Simulation summary

PBEsol on r²SCAN+rVV10 geometries gives a free-standing (010) slab of polar orthorhombic (Pca21) HfO2 with 6 cation layers (polar along c, each face carrying 4 H2O per 26 Å² surface cell) (remark: the same calculation in r2SCAN+rVV10 missed its lab check) a surface energy σ (mean of both faces, relative to the crystal and free H2O at 0 K) of -1.11 J m-2 and an integral adsorption energy per H2O, starting from the uncovered film (negative for exothermic uptake) of -1.241 eV.
ωB97M-V//r²SCAN+rVV10 predicts that the reaction SiH2Cl2 → SiH2Cl* + Cl* (opening one of the surface's Si-Ge bonds) on Si0.5Ge0.5(100)(2×1) at 1 ML Cl coverage (one Cl on each dimer atom) (slab cell with a surface area of 1.22 nm²) (remark: r2SCAN+rVV10 missed its lab check on barriers; a lower path may exist; one random arrangement of the alloy) has a reaction barrier from the adsorbed state of 2.37 eV and an ETS − E(separated reactants) of 2.09 eV.
DFT (r2SCAN) gives Ge on Si's site in NiSi2 (space group Fm-3m) (remark: not checked against measurements; the real crystal may never be dilute in its defects) a formation energy relative to the most stable Ge site in the extreme Ni-rich limit, where a native defect has zero formation energy of 0.00 eV, a formation energy relative to the most stable Ge site in the extreme Si-rich limit, where a native defect has zero formation energy of 0.00 eV and an E_f − E_f,min for Ge sites at mid-range chemical potentials of 0.00 eV.
r²SCAN+rVV10 gives a wurtzite-phase AlN(0001) layer between two platinum (111) contacts held at the same potential (8-cation-plane slab, fcc Pt epitaxially strained to the slab, atomically abrupt contacts, no domain walls) (remark: not checked against measurements; an electrode reconstructed) a zero-field OOP polarization of the mid-film geometry (layered-hexagonal ref.) of 135.1 μC/cm2, an electric displacement field (D) at the film midplane of 135.1 μC/cm2 and a mid-film strain along the film normal, referenced to bulk with identical in-plane lattice constants of 0.1 %.
HISS predicts that an O vacancy in amorphous In-Zn oxide (In:Zn = 2:1) (168-atom sample no. 7) (remark: a learned potential made the glass; not checked against measurements; corrected for the glass's own relaxation) has a long-range migration barrier from the lowest-energy site, charge state +2 of 1.60 eV.
DFT (LDA) gives O-substituted wurtzite Al0.75Sc0.25N (anion-site fraction 6.25%) with compensating cation vacancies (cation-site fraction 2.08%) ((0001) film, -3% epitaxial strain, one Al35Sc12N45O3 SQS supercell, single-domain state) (remark: not checked against measurements) an e33 of 1.47 C m⁻², an e31 of -0.81 C m⁻², an e15 of -0.51 C m⁻² and an e31,f of -1.44 C m⁻².
rev-vdW-DF2 on r²SCAN+rVV10 geometries predicts that one Hf atom on a perfect, vacancy-free 1H-MoTe2 ML sheet (freestanding) (remark: not checked against measurements; the top is a crossing of two electronic states; assumes that the spin changes freely) has a through-sheet diffusion barrier from the deepest site of 3.92 eV.
r²SCAN-D4//ωB97X-D3(BJ) gives the gas-phase dissociation C3H6 → allyl + H (parent molecule: propene, allyl: allyl radical) (remark: not checked against measurements) a bond dissociation energy at 0 K of 3.42 eV.
DFT (r2SCAN) predicts that the 18 non-hydroxyl O atoms (those within 4 Å of the defect) at an O vacancy holding two H (charge +2; as one H on metal and a hydroxyl; the missing O was bonded to 2 In and 1 Zn; nearest metals In at 2.0 Å, In at 2.1 Å, Zn at 2.3 Å, In at 3.2 Å and Zn at 3.3 Å) in a-In–Ga–Zn–O with cation ratio In:Ga:Zn = 5:1:3 (remark: not checked against measurements; a learned potential made the glass; without the cell's charged background, about 0.2 eV higher per unit of positive charge) has a mean initial-state chemical shift in O 1s binding energy with respect to the same sites in the defect-free host of 0.08 eV.
r²SCAN+rVV10 gives near-interface oxygen vacancy in a-Al2O3/a-In3GaZn2O8 (2.2 Å into the amorphous Al2O3 from interface 1, total charge 0, reaction: the O vacancy + H2 → 2 H on its cations) (remark: one path at one site in one model; may include a change elsewhere in the stack; not checked against measurements) a barrier height for the reverse reaction of 0.28 eV.
DFT (LDA) predicts that ZrO2 (polar orthorhombic Pca2₁) doped with In on 6.25% of the cation sublattice and charge-balanced by vacancies on 1.56% of O sites (no applied stress, Zr30In2O63 quasirandom supercell (one configuration), homogeneous reversal via polar-spacer layer interchange) (remark: the same calculation in r2SCAN+rVV10 missed its lab check; real films switch at far lower fields) has a forward-switching intrinsic Ec, from the steepest gradient of the energy–polarization path of 8.7 MV/cm and an intrinsic coercive field from max. dE/dP along the path, backward switching of 7.4 MV/cm.
DFT (PBEsol) predicts that B-steps, running along a close-packed direction with triangular microfacets, on the (111) surface of rhodium (space group #225) (unreconstructed monolayer-high step modeled by a (221) vicinal slab with 7.7 Å terraces, at the Rh site having 11 neighbors within a radius of 3.20 Å) has an outward displacement from the bulk position normal to the vicinal surface of 0.04 angstrom, a mean bond strain with respect to the bulk crystal of -0.2 % and a centre of the occupied d band (εd − EF) of -2.91 eV.
HSE06-D3(BJ)//r²SCAN+rVV10 predicts that the etch step *OH + *OH → *O + H2O(g) (H2O forming from OH and a neighbouring OH; once the site has reacted with 2 HBr) on bare rutile TiO2(110) (1.15 nm² cell) (remark: not checked against measurements; other bonds change too; sensitive to the slab's thickness; the initial surface may have a lower form) has a reaction energy to the separated products, at the best site found of 1.64 eV.
LAK on r²SCAN geometries gives a Ga atom (neighbours O at 1.85, 1.88, 1.91, 1.95 and 2.03 Å; nearest metal Ga at 2.85 Å; 5.25 Å from the defect) at an O vacancy holding one H (charge 0; as H on metal; the missing O was bonded to 3 Ga; nearest metals Ga at 1.8 Å, Ga at 2.2 Å, Ga at 2.2 Å, Ga at 3.0 Å and Ga at 3.2 Å) in Ga2O3 with an amorphous structure (remark: a learned potential made the glass; this form is never the stable one in HSE06) a Ns↑ − Ns↓ in the atom's PAW sphere of 0.003 electrons, a p contribution to the atom's net spin in its projector augmented-wave (PAW) sphere of 0.002 electrons and a local d spin magnetization in the PAW sphere of 0.001 electrons.
CCSD(T)//ωB97X-D3(BJ) predicts that the gas-phase reaction e + La(OH)2 → OH⁺ + La(OH) + 2e (remark: not checked against measurements) has a thermochemical onset at 0 K of 18.00 eV.
rev-vdW-DF2//r²SCAN+rVV10 predicts that AlMe2Cl adsorbed on amorphous SiO2 with 4.1 F per nm² (coverage 0.69 per nm², intact) (remark: not checked against measurements; one small patch, and a learned potential made the glass; the surface is metastable, as it has a lower form; at best metastable, as a reacted form is lower in r2SCAN+rVV10) has an adsorption energy referenced to half a gas-phase [AlMe2Cl]2 molecule of 0.09 eV.
one-shot HSE06 on r²SCAN+rVV10 orbitals and geometries predicts that a (100) slab in vacuum with 8 cation layers cleaved from bulk rock-salt AlN (space group Fm-3m) (bare surfaces) (remark: not checked against measurements) has a surface energy σ (mean of both faces) of 1.49 J m-2, an energy difference ΔE relative to the bulk P63mc wurtzite polymorph of 502.9 meV per cation and an energy of the crystal that it was cut from relative to the bulk wurtzite (P63mc) phase of 314.4 meV per cation.
HSE06-D3(BJ)//r²SCAN+rVV10 predicts that the etch step (*Si)GeCl3 + HCl(g) → *SiH + GeCl4(g) (HCl breaking the last Ge-Si back bond; once the site has reacted with 2 Cl2; Ge in place of the reacting Si atom) on Cl-terminated Si(100)-(2×1), one Cl per dimer atom (A = 1.18 nm² per surface cell) (remark: not checked against measurements; includes the strain of a crowded layer) has a binding energy of the reactant on the surface before reaction (negative if bound) of -0.24 eV, a ΔEr from isolated reactants to desorbed products of -2.01 eV, a reaction energy from the separated reactants to the adsorbed products, before desorption of -2.37 eV and a desorption energy (E_des) of the gas-phase product of 0.36 eV.
ωB97M-V//ωB97X-D3(BJ) predicts that gaseous MoO2Br2 (name: dibromodioxomolybdenum) has an energy of the optimised cation relative to the vertically ionised molecule of -0.35 eV and an energy change on structural relaxation of the anion after vertical electron attachment of -0.58 eV.
DFT (r2SCAN) predicts that an O atom (neighbours Ga at 1.89 Å (which has 5 O), In at 2.13 Å (5 O), In at 2.21 Å (6 O); 2.94 Å from the defect) at an O vacancy (charge +1; the missing O was bonded to 3 In and 1 Ga; nearest metals Ga at 1.8 Å, In at 2.3 Å, In at 2.6 Å, In at 2.7 Å and Ga at 3.6 Å) in amorphous InGaO_x (In/Ga = 1/1) (remark: a learned potential made the glass; this form is never the stable one in HSE06) has a Ns↑ − Ns↓ in the atom's PAW sphere of 0.006 electrons and a p contribution to the atom's net spin in its projector augmented-wave (PAW) sphere of 0.052 electrons.
HSE06 on r²SCAN geometries gives a Ga atom (bonded to 4 O; 2.66 Å from the defect) at an O vacancy (charge +2; the missing O was bonded to 1 Ga and 3 Zn; nearest metals Zn at 2.3 Å, Zn at 2.4 Å, Ga at 2.7 Å, Zn at 2.7 Å and Zn at 3.2 Å) in amorphous GaZnO_x (Ga/Zn = 1/5) (remark: such values missed their lab check; a learned potential made the glass) a gallium-71 quadrupolar coupling C_Q of 23.1 MHz.
ωB97X-D3(BJ) gives gaseous InH2(NMe3)⁺ (singlet, cation of: dihydrido(trimethylamine)indium) an In–H interatomic distance (central atom to ligand) of 1.682 angstrom, an interatomic distance d(In-N) of 2.245 angstrom, a H–In–H angle of 151 ° and a θ(H–In–N) of 104 °.
detailed balance with unit sticking on rev-vdW-DF2 gives AlH3 adsorbed on the Al/Ir termination of IrAl(110) (remark: this method missed its lab check on binding energies; a bond is so stretched that an adsorbate may be little more than its pieces) a lg(k_des/s⁻¹) at T = 200 °C of -22.7, a lg(k_des/s⁻¹) at T = 300 °C of -16.0 and a lg(k_des/s⁻¹) at T = 400 °C of -11.3.
LAK predicts that YPtAs (yttrium platinum arsenide) (space group #194) (r2SCAN-relaxed structure) has an average carrier speed at the Fermi level of 5.76 ×10⁵ m/s.
DFT (PBEsol) predicts that the band of the O-H stretch of OH bonded to Ge (4 modes per cell) at the reacting site before the step O-H* + HfCl4 → O-HfCl3* + HCl on 2×1-reconstructed (100) face of germanium with each row consisting of identically oriented OH–Ge–Ge–H dimers (A_cell = 1.3 nm²) (remark: not checked against measurements) has an IR band intensity per simulation cell (electric field along the surface normal) of 65 km/mol.
LAK predicts that Heusler Ni2TiGa (space group #225) (r2SCAN-relaxed structure) (remark: the lattice has imaginary phonons at 295 K in one or more functionals) has a product of bulk resistivity and electron mean free path, ρ₀λ, for constant mean free path of 10.1 ×10⁻¹⁶ Ω m².
HSE06 on r²SCAN+rVV10 geometries predicts that wurtzite-type ZnO with lithium substituted on 4.17% and gallium on 4.17% of the cation sites (unstressed, one Zn44Li2Ga2O48 SQS, uniform polarity inversion across the flat-layer hexagonal state) (remark: not checked against measurements) has an energy barrier for polarization reversal of 119.6 meV per formula unit.
LAK on r²SCAN geometries predicts that an In atom (bonded to 5 O; 3.52 Å from the defect) at an O vacancy holding two H (charge +2; as one H on metal and a hydroxyl; the missing O was bonded to 3 In; nearest metals In at 1.8 Å, In at 2.2 Å, In at 2.3 Å, In at 3.7 Å and In at 3.7 Å) in amorphous InGaO_x (In/Ga = 3/1) (remark: such values missed their lab check, which had only other elements; a learned potential made the glass) has a quadrupole coupling constant C_Q of ¹¹⁵In of -273 MHz.
r²SCAN+rVV10 predicts that P42/nmc-phase ZrO2 whose cation sites are 3.12% Sr and whose O sites are 1.56% vacant, the vacancies compensating the dopant (Zr31SrO63 SQS supercell, one configuration, matched to the polar phase's (111) plane at +3% biaxial strain, own lowest-energy orientation) (remark: this method missed its lab check; the tetragonal cell is distorted, and is tetragonal only on average) has an energy above the polar Pca2_1 film of -3.8 meV per formula unit.
r²SCAN with HSE06 band edges + a polaron self-interaction correction predicts that the Ga_Si defect in disilicon dinitride oxide (space group #36) (remark: the host's gap may be too narrow; this method missed its lab check) has an acceptor ionization energy (0/1-) of 1.42 eV and a (0/1-) level's depth below the conduction band minimum of 5.19 eV.
r²SCAN with HSE06 band edges predicts that the F_Ge defect in ordered Ge0.25Si0.75 (space group #115) (ordered phase of the alloy) (remark: this method missed its lab check) has a most positive thermodynamically stable charge state of 1 e.
TASK predicts that near-interfacial V_O defect containing 2 added H atoms, m-HfO2(001) on a-SiO2 (d = 1.5 Å from interface 1 into m-HfO2) (remark: one site in one model; a metastable level in HSE06; the passivant doesn't stay bonded at the defect; includes a wider rearrangement of the stack; its depth differs with its charge; the same calculation in HSE06 missed its lab check) has an Et − EV (+4/+3, m-HfO2) of 2.98 eV.